{"formula": "TiCoPtZn", "sg": "No. 216", "case": "in the TiCoNiZn lattice", "xc": "GAM", "total magnetic moment per atom [μB per atom]": 0.25}
{"formula": "In2AsB2P5", "sg": "No. 119", "xc": "PBEsol", "formation enthalpy [eV atom⁻¹]": 0.16}
{"formula": "MnFeCoNi", "sg": "No. 119", "xc": "PBEsol+SOC", "total magnetic moment per atom [μB per atom]": 1.00, "experiment": "MnFeCoNi (fcc, Fm-3m): saturation moment per atom = 0.19 μB (as-cast, not at 0 K)"}
{"formula": "xenon (Xe)", "sg": "No. 194", "xc": "rev-vdW-DF2", "theoretical band gap E_g [eV]": 6.00, "experiment": "Xe (solid): band gap = 9.28 eV (Wannier exciton series limit, exciton absorption spectra)"}
{"formula": "PdAuAg2Ga6", "sg": "No. 3", "xc": "r2SCAN", "formation enthalpy [eV atom⁻¹]": -0.09}
{"formula": "CsO2Cl", "sg": "No. 63", "case": "biaxially strained by +3% in the (100) plane, cell otherwise fixed", "xc": "r2SCAN", "hole effective mass m_h* harmonically averaged over directions [m_0]": 2.314}
{"formula": "Ba2Si3O8", "sg": "P21", "case": "-1.5% biaxial strain in the (001) plane", "xc": "r2SCAN", "length of lattice vector a [Å]": 12.28, "b-axis length [Å]": 4.622, "unit-cell edge length c [Å]": 14.15, "D_calc [g/cm³]": 4.032, "avg. NN distance r_NN [Å]": 1.770, "smallest first-neighbour distance of oxygen [Å]": 1.580, "experiment": "unstrained Ba2Si3O8 (P21/c): density = 3.93 g/cm³"}
{"formula": "ErP", "sg": "Fm-3m", "case": "+1.2% biaxial strain in the (110) plane", "xc": "WC", "remark": "not the ground state; doubtful: the run may have ended in a false, metastable or unconverged electronic or spin state", "total magnetic moment per atom [μB per atom]": 1.39}
{"formula": "H2Ca2O3", "sg": "No. 164", "case": "+1.6% [11-20] uniaxial strain", "xc": "rev-vdW-DF2", "volume per atom [Å³ per atom]": 12.1}
{"formula": "Mg4Zn3O7", "sg": "No. 166", "xc": "r2SCAN", "length of lattice vector a [Å]": 2.993, "unit-cell edge length c [Å]": 51.26, "D_calc [g/cm³]": 5.076, "avg. NN distance r_NN [Å]": 2.106, "smallest first-neighbour distance of zinc [Å]": 2.131, "maximum first-shell bond length around zinc [Å]": 2.139}
{"formula": "Pb2HfNbO6", "sg": "P4/mmm", "case": "P4/mmm order with 33% unlike pairs", "xc": "CHGNet 0.3.0 (machine-learned potential)", "total-energy difference E − E(ordered Fm-3m) [meV per atom]": 2.396}
{"formula": "Se3Te2", "sg": "No. 9", "case": "(001) in-plane biaxial strain of +3.6%", "xc": "r2SCAN+D3(BJ)", "CBM effective mass [m_0]": 0.49}